BaY2O4 (Pnma), electrons | HSE06 with spin–orbit coupling | Seebeck coefficient at 300 K (doping 1e+21 per cm³) -19 μV/K